zinc blende ZnS, under no external stress | LDA (remark: not checked against measurements) | energy above the wurtzite phase: -6.9 meV per formula unit